Simulation summary

Task: estimate the HSE06 on r2SCAN geometries result for SiC (silicon carbide) (space group P6₃mc) (polytype 4H, unconfined compression, loading axis [10-10]) (remark: not checked against measurements).
Answer: estimated ideal compressive strength σ_c (stress at the r2SCAN peak strain) 76.4 GPa

Q: What does r2SCAN give for Ge (germanium) (space group Fd-3m) ([111] compression with full transverse and shear relaxation) (remark: not checked against measurements)?
A: The ideal strength in compression (first peak of true stress vs. strain) is 22.3 GPa, the compressive engineering strain at peak stress is 17.4 % and the theoretical strength as a fraction of the modulus of elasticity E is 0.146.

Task: estimate the r2SCAN result for Ru (ruthenium) (space group P6₃/mmc) ([0001] compression with full transverse and shear relaxation) (remark: not checked against measurements).
Answer: ideal strength in compression (first peak of true stress vs. strain) 72.6 GPa, compressive engineering strain at peak stress 14 % and theoretical strength as a fraction of the modulus of elasticity E 0.123

Q: What does RPBE give for AlN (aluminum nitride) (space group P6₃mc) (wurtzite, uniaxial compression along [2-1-10], all other stress components relaxed) (remark: not checked against measurements; in r2SCAN an instability sets in before the peak)?
A: The ideal strength in compression (first peak of true stress vs. strain) is 213.8 GPa and the compressive engineering strain at peak stress is 28 %.

Task: estimate the PBEsol result for Ir (iridium) (space group Fm-3m) ([110] compression with full transverse and shear relaxation) (remark: not checked against measurements; in r2SCAN an instability sets in before the peak).
Answer: ideal strength in compression (first peak of true stress vs. strain) 202.9 GPa and compressive engineering strain at peak stress 17.4 %

Task: estimate the PBEsol result for Si₃N₄ (silicon nitride) (space group P6₃/m) (beta-Si₃N₄ structure type, [2-1-10] compression test, cell otherwise relaxed) (remark: not checked against measurements; the functionals may not fail in the same way).
Answer: ideal strength in compression (first peak of true stress vs. strain) 29.1 GPa and compressive engineering strain at peak stress 12 %

Task: estimate the PBEsol result for GaAs (gallium arsenide) (space group F-43m) ([111] compression with full transverse and shear relaxation) (remark: not checked against measurements; in r2SCAN an instability sets in before the peak).
Answer: ideal strength in compression (first peak of true stress vs. strain) 19.5 GPa and compressive engineering strain at peak stress 18 %

Q: What does RPBE give for HfO₂ (hafnium oxide) (space group P2₁/c) (baddeleyite phase, a < b < c, β = 100°, uniaxial compression along [001], all other stress components relaxed) (remark: not checked against measurements; in r2SCAN an instability sets in before the peak)?
A: The ideal strength in compression (first peak of true stress vs. strain) is 68.1 GPa and the compressive engineering strain at peak stress is 24 %.

Task: estimate the r2SCAN result for SiO2 (space group P3121) (α-quartz structure, in compression along [0001], other stresses relaxed) (remark: not checked against measurements; in r2SCAN an instability sets in before the peak).
Answer: ideal strength in compression (first peak of true stress vs. strain) 16.2 GPa, compressive engineering strain at peak stress 19 % and theoretical strength as a fraction of the modulus of elasticity E 0.155

Task: estimate the PBEsol result for Ta (tantalum) (space group Im-3m) ([100] compression with full transverse and shear relaxation) (remark: not checked against measurements; the functionals may not fail in the same way).
Answer: ideal strength in compression (first peak of true stress vs. strain) 32.5 GPa and compressive engineering strain at peak stress 17.5 %

Q: What does HSE06 on r2SCAN geometries give for GaN (gallium nitride) (space group P6₃mc) (wurtzite, uniaxial compression along [2-1-10], all other stress components relaxed) (remark: not checked against measurements; in r2SCAN an instability sets in before the peak)?
A: The estimated ideal compressive strength σ_c (stress at the r2SCAN peak strain) is 178.3 GPa.

Q: What does r2SCAN give for NiSi (nickel monosilicide) (space group Pnma) (MnP-type, b < a < c, uniaxial compression along [001], all other stress components relaxed) (remark: not checked against measurements; the functionals may not fail in the same way; not well converged with the k-mesh, so an early peak may not be real)?
A: The ideal strength in compression (first peak of true stress vs. strain) is 9.94 GPa, the compressive engineering strain at peak stress is 8 % and the theoretical strength as a fraction of the modulus of elasticity E is 0.066.

Task: estimate the PBEsol result for NiAl (nickel monoaluminide) (space group Pm-3m) ([110] compression with full transverse and shear relaxation) (remark: not checked against measurements).
Answer: ideal strength in compression (first peak of true stress vs. strain) 16.4 GPa and compressive engineering strain at peak stress 12.8 %

Q: What does RPBE give for Co (cobalt) (space group P6₃/mmc) ([10-10] compression with full transverse and shear relaxation) (remark: not checked against measurements; the functionals may not fail in the same way)?
A: The ideal strength in compression (first peak of true stress vs. strain) is 16.1 GPa and the compressive engineering strain at peak stress is 7.4 %.

Task: estimate the RPBE result for WSi₂ (tungsten disilicide) (space group I4/mmm) (C11b-type structure, compressive loading in the [100] direction, uniaxial stress state) (remark: not checked against measurements; in r2SCAN an instability sets in before the peak).
Answer: ideal strength in compression (first peak of true stress vs. strain) 50.2 GPa and compressive engineering strain at peak stress 13.7 %

Task: estimate the r2SCAN result for Al (aluminum) (space group Fm-3m) ([111] compression with full transverse and shear relaxation) (remark: not checked against measurements; in r2SCAN an instability sets in before the peak).
Answer: ideal strength in compression (first peak of true stress vs. strain) 19.5 GPa, compressive engineering strain at peak stress 14 % and theoretical strength as a fraction of the modulus of elasticity E 0.158